{"formula": "4H-silicon carbide", "case": "fluorine-on-carbon substitution, lowest-energy structure taken separately for each charge", "xc": "DFT-r2SCAN", "remark": "not checked against measurements", "relaxation volume (charge +1, Fermi level at the valence band top) [Å³]": 4.8, "relaxation volume (charge +1, Fermi level at the conduction band bottom) [Å³]": 5.2, "slope of the formation energy with tensile biaxial strain in the (001) plane (charge +1, Fermi level at the valence band top) [meV/%]": -109, "slope of the formation energy with tensile strain under uniaxial stress along [100] (charge +1, Fermi level at the valence band top, minimum over orientations) [meV/%]": -101, "slope of the formation energy with tensile strain under uniaxial stress along [100] (charge +1, Fermi level at the valence band top, maximum over orientations) [meV/%]": 71}
{"formula": "monoclinic hafnium oxide", "case": "strontium-on-hafnium substitution, lowest-energy structure taken separately for each charge", "xc": "DFT-r2SCAN", "remark": "not checked against measurements", "relaxation volume (charge -2, Fermi level at the valence band top) [Å³]": 15.1, "relaxation volume (charge -2, Fermi level at the conduction band bottom) [Å³]": 13.3, "slope of the formation energy with tensile biaxial strain in the (001) plane (charge -2, Fermi level at the valence band top) [meV/%]": -314, "slope of the formation energy with tensile strain under uniaxial stress along [100] (charge -2, Fermi level at the valence band top) [meV/%]": -158}